reaction 51/13 Al3Ta(s) + Ta(N(CH3)2)5(g) → 22/13 Al4C3(s) + 5 AlN(s) + 64/13 TaC(s) + 15 H2(g) by r²SCAN+rVV10//rev-vdW-DF2 (remark: this method missed its lab check, putting depositions too far uphill) → reaction energy (electronic) -13.82 eV, ΔG at 200 °C with each gas at 1 bar -24.52 eV, ΔG at 300 °C with each gas at 1 bar -26.04 eV, ΔG at 400 °C with each gas at 1 bar -27.60 eV
decomposition reaction MoBr₄(g) → Mo(s) + 2Br₂(g) by r²SCAN+rVV10//rev-vdW-DF2 (remark: this method missed its lab check, putting depositions too far uphill) → reaction energy (electronic) 3.32 eV, ΔG at 200 °C with each gas at 1 bar 2.84 eV, ΔG at 300 °C with each gas at 1 bar 2.74 eV, ΔG at 400 °C with each gas at 1 bar 2.65 eV
the reaction Rh(CH2CHCH2)(CO)2(g) + 1/2 H2(g) → Rh(s) + CH3CHCH2(g) + 2 CO(g) by rev-vdW-DF2 (remark: this method missed its lab check, putting depositions too far uphill) → reaction energy (electronic) 0.66 eV, ΔG at 200 °C with each gas at 1 bar -0.41 eV, ΔG at 300 °C with each gas at 1 bar -0.63 eV, ΔG at 400 °C with each gas at 1 bar -0.84 eV
the reaction Mo((CH3)3CN)2(N(CH3)2)2(g) + 4 SiH3Cl(g) → MoSi2(s) + (CH3)3CNH2(g) + CH3C(CH2)CH3(g) + 2 CH3NCH2(g) + 2 SiCl2(g) + 5 H2(g) + NH3(g) by optB88-vdW//rev-vdW-DF2 (remark: this method missed its lab check, putting depositions too far uphill) → reaction energy (electronic) 3.11 eV, ΔG at 200 °C with each gas at 1 bar -1.70 eV, ΔG at 300 °C with each gas at 1 bar -2.63 eV, ΔG at 400 °C with each gas at 1 bar -3.57 eV
the reaction TaCp(CO)4(g) + 3/2 [AlI3]2(g) + 5 H2(g) → Al3Ta(s) + CpH(g) + 4 CO(g) + 9 HI(g) by rev-vdW-DF2 (remark: this method missed its lab check, putting depositions too far uphill) → reaction energy (electronic) 12.42 eV, ΔG at 200 °C with each gas at 1 bar 7.36 eV, ΔG at 300 °C with each gas at 1 bar 6.40 eV, ΔG at 400 °C with each gas at 1 bar 5.47 eV
heterogeneous reaction Ir(CH₂CHCH₂)₃(gas) + 9 NH₃(gas) → Ir(solid) + 9 HCN(gas) + 33/2 H₂(gas) by RPBE//rev-vdW-DF2 (remark: this method missed its lab check, putting depositions too far uphill) → reaction energy (electronic) 17.05 eV, ΔG at 200 °C with each gas at 1 bar 3.56 eV, ΔG at 300 °C with each gas at 1 bar 1.52 eV, ΔG at 400 °C with each gas at 1 bar -0.57 eV
the reaction 3/10 Mo3Si(s) + MoCl5(g) → 19/10 MoCl2(s) + 3/10 SiCl4(g) by optB88-vdW//rev-vdW-DF2 (remark: this method missed its lab check, putting depositions too far uphill) → reaction energy (electronic) -2.92 eV, ΔG at 200 °C with each gas at 1 bar -2.00 eV, ΔG at 300 °C with each gas at 1 bar -1.82 eV, ΔG at 400 °C with each gas at 1 bar -1.64 eV
reaction CoCp(CO)2(g) + Si2H6(g) → CoSi2(s) + 5/2 C2H2(g) + 2 CO(g) + 3 H2(g) by RPBE//rev-vdW-DF2 (remark: this method missed its lab check, putting depositions too far uphill) → reaction energy (electronic) 4.95 eV, ΔG at 200 °C with each gas at 1 bar 1.01 eV, ΔG at 300 °C with each gas at 1 bar 0.27 eV, ΔG at 400 °C with each gas at 1 bar -0.46 eV
reaction 3 AlH(CH3)2(g) + CoCl2(g) → CoAl(s) + 2 AlH(CH3)Cl(g) + 1/2 H2(g) + 4 CH3(g) by r²SCAN+rVV10//rev-vdW-DF2 (remark: this method missed its lab check, putting depositions too far uphill) → reaction energy (electronic) 1.64 eV, ΔG at 200 °C with each gas at 1 bar 0.08 eV, ΔG at 300 °C with each gas at 1 bar -0.19 eV, ΔG at 400 °C with each gas at 1 bar -0.45 eV
reaction Ru(CH2CHCH2)2(cod)(g) + 14 NH3(g) → Ru(s) + 14 HCN(g) + 25 H2(g), cod: 1,5-cyclooctadiene by r²SCAN+rVV10//rev-vdW-DF2 (remark: this method missed its lab check, putting depositions too far uphill) → reaction energy (electronic) 33.96 eV, ΔG at 200 °C with each gas at 1 bar 12.54 eV, ΔG at 300 °C with each gas at 1 bar 9.27 eV, ΔG at 400 °C with each gas at 1 bar 5.94 eV
the reaction Mo(s) + MoCl4(g) → 2 MoCl2(s) by optB88-vdW//rev-vdW-DF2 (remark: this method missed its lab check, putting depositions too far uphill) → reaction energy (electronic) -2.70 eV, ΔG at 200 °C with each gas at 1 bar -1.48 eV, ΔG at 300 °C with each gas at 1 bar -1.25 eV, ΔG at 400 °C with each gas at 1 bar -1.01 eV
reaction Ti(CH3)2Cp2(g) + 2 SiCl4(g) + 8 H2(g) → TiSi2(s) + 6 C2H4(g) + 8 HCl(g) by RPBE//rev-vdW-DF2 (remark: this method missed its lab check, putting depositions too far uphill) → reaction energy (electronic) 5.16 eV, ΔG at 200 °C with each gas at 1 bar 2.56 eV, ΔG at 300 °C with each gas at 1 bar 1.92 eV, ΔG at 400 °C with each gas at 1 bar 1.30 eV
reaction NiCp(NO)(g) + 4 SiH3Cl(g) → NiSi2(s) + 1/3 CpH(g) + 2 SiCl2(g) + 2/3 C2H2(g) + HCN(g) + CO(g) + 19/3 H2(g) by optB88-vdW//rev-vdW-DF2 (remark: this method missed its lab check, putting depositions too far uphill) → reaction energy (electronic) 3.07 eV, ΔG at 200 °C with each gas at 1 bar -1.41 eV, ΔG at 300 °C with each gas at 1 bar -2.23 eV, ΔG at 400 °C with each gas at 1 bar -3.06 eV
reaction 2/3 Ru3(CO)12(g) + 9 SiH2Cl2(g) → Ru2Si3(s) + 6 SiHCl3(g) + 8 CO(g) + 6 H2(g) by r²SCAN+rVV10//rev-vdW-DF2 (remark: this method missed its lab check, putting depositions too far uphill) → reaction energy (electronic) 2.95 eV, ΔG at 200 °C with each gas at 1 bar -3.86 eV, ΔG at 300 °C with each gas at 1 bar -5.12 eV, ΔG at 400 °C with each gas at 1 bar -6.39 eV
the reaction 13 CoSi2(s) + Co(acac)2(g) → 14 CoSi(s) + 2 SiO2(s) + 10 SiC(s) + 7 H2(g), acac: acetylacetonate by r²SCAN+rVV10//rev-vdW-DF2 (remark: this method missed its lab check, putting depositions too far uphill) → reaction energy (electronic) -13.36 eV, ΔG at 200 °C with each gas at 1 bar -16.95 eV, ΔG at 300 °C with each gas at 1 bar -17.39 eV, ΔG at 400 °C with each gas at 1 bar -17.83 eV
reaction TiCl4(g) + 7/2 [AlH(CH3)2]2(g) → TiAl2(s) + 4 Al(CH3)2Cl(g) + AlH2(CH3)(g) + 5 CH4(g) by rev-vdW-DF2 (remark: this method missed its lab check, putting depositions too far uphill) → reaction energy (electronic) -1.48 eV, ΔG at 200 °C with each gas at 1 bar -4.81 eV, ΔG at 300 °C with each gas at 1 bar -5.53 eV, ΔG at 400 °C with each gas at 1 bar -6.23 eV
reaction 38/3 CuAl2(s) + Cu(P(CH3)3)Cp(g) → 8/3 Al4C3(s) + 41/3 CuAl(s) + AlP(s) + 7 H2(g) by RPBE//rev-vdW-DF2 (remark: this method missed its lab check, putting depositions too far uphill) → reaction energy (electronic) -0.82 eV, ΔG at 200 °C with each gas at 1 bar -4.57 eV, ΔG at 300 °C with each gas at 1 bar -5.03 eV, ΔG at 400 °C with each gas at 1 bar -5.50 eV
reaction 1/2 [RhCl(PF3)2]2(g) + 3/2 [Al(CH3)2Cl]2(g) + 2 H2(g) → RhAl(s) + 2 Al(CH3)Cl2(g) + 2 PF3(g) + 4 CH4(g) by r²SCAN+rVV10//rev-vdW-DF2 (remark: this method missed its lab check, putting depositions too far uphill) → reaction energy (electronic) -2.30 eV, ΔG at 200 °C with each gas at 1 bar -4.96 eV, ΔG at 300 °C with each gas at 1 bar -5.52 eV, ΔG at 400 °C with each gas at 1 bar -6.07 eV
reaction 10 Al3Ti(s) + Ti(N(CH3)2)3Cp(g) → 3 AlN(s) + 11 TiC(s) + 27 Al(s) + 23/2 H2(g) by rev-vdW-DF2 (remark: this method missed its lab check, putting depositions too far uphill) → reaction energy (electronic) -9.71 eV, ΔG at 200 °C with each gas at 1 bar -18.32 eV, ΔG at 300 °C with each gas at 1 bar -19.54 eV, ΔG at 400 °C with each gas at 1 bar -20.78 eV
reaction 7 CoSi(s) + Co(Me-amd)2(g) → 4 Co2Si(s) + Si3N4(s) + 7/2 C(s) + 9/2 CH4(g), Me-amd: N,N'-dimethylacetamidinate by r²SCAN+rVV10//rev-vdW-DF2 (remark: this method missed its lab check, putting depositions too far uphill) → reaction energy (electronic) -10.22 eV, ΔG at 200 °C with each gas at 1 bar -11.94 eV, ΔG at 300 °C with each gas at 1 bar -12.22 eV, ΔG at 400 °C with each gas at 1 bar -12.49 eV
reaction NbH3Cp2(g) + 43/12 SiH2I2(g) → NbSi2(s) + 19/12 SiI4(g) + 10/3 CH3CCH(g) + 3 H2(g) + 5/6 HI(g) by RPBE//rev-vdW-DF2 (remark: this method missed its lab check, putting depositions too far uphill) → reaction energy (electronic) 3.46 eV, ΔG at 200 °C with each gas at 1 bar 0.54 eV, ΔG at 300 °C with each gas at 1 bar -0.05 eV, ΔG at 400 °C with each gas at 1 bar -0.64 eV
the reaction 4/9 RhAl(s) + AlH(CH3)2(g) → 2/9 Rh2Al5(s) + 1/12 Al4C3(s) + 7/4 CH4(g) by optB88-vdW//rev-vdW-DF2 (remark: this method missed its lab check, putting depositions too far uphill) → reaction energy (electronic) -1.73 eV, ΔG at 200 °C with each gas at 1 bar -1.73 eV, ΔG at 300 °C with each gas at 1 bar -1.75 eV, ΔG at 400 °C with each gas at 1 bar -1.77 eV
reaction 16 TiAl(s) + TiCpCl3(g) → 8 TiAl2(s) + 3/2 TiCl2(s) + 5/2 TiH2(s) + 5 TiC(s) by RPBE//rev-vdW-DF2 (remark: this method missed its lab check, putting depositions too far uphill) → reaction energy (electronic) -7.57 eV, ΔG at 200 °C with each gas at 1 bar -6.26 eV, ΔG at 300 °C with each gas at 1 bar -5.89 eV, ΔG at 400 °C with each gas at 1 bar -5.53 eV
reaction 3 Ir(CH2CHCH2)3(g) + 10 SiH2I2(g) → Ir3Si5(s) + 5 SiI4(g) + 9 CH3CHCH2(g) + 11/2 H2(g) by rev-vdW-DF2 (remark: this method missed its lab check, putting depositions too far uphill) → reaction energy (electronic) -12.57 eV, ΔG at 200 °C with each gas at 1 bar -16.31 eV, ΔG at 300 °C with each gas at 1 bar -17.15 eV, ΔG at 400 °C with each gas at 1 bar -17.99 eV
reaction Co(iPr-dad)2(g) + SiH3CH3(g) → CoSi(s) + 2 CH3CH(CH3)NCCHNC(CH3)CH3(g) + 1/2 C2H4(g) + 4 H2(g), iPr-dad: 1,4-diisopropyl-1,4-diazabutadiene by r²SCAN+rVV10//rev-vdW-DF2 (remark: this method missed its lab check, putting depositions too far uphill) → reaction energy (electronic) 4.17 eV, ΔG at 200 °C with each gas at 1 bar 0.32 eV, ΔG at 300 °C with each gas at 1 bar -0.34 eV, ΔG at 400 °C with each gas at 1 bar -1.01 eV
reaction 3 Al(N(CH3)2)3(g) + Sc(N(CH3)2)3(g) → Al3Sc(s) + 12 CH3NCH2(g) + 6 H2(g) by r²SCAN+rVV10//rev-vdW-DF2 (remark: this method missed its lab check, putting depositions too far uphill) → reaction energy (electronic) 17.23 eV, ΔG at 200 °C with each gas at 1 bar 5.35 eV, ΔG at 300 °C with each gas at 1 bar 3.30 eV, ΔG at 400 °C with each gas at 1 bar 1.24 eV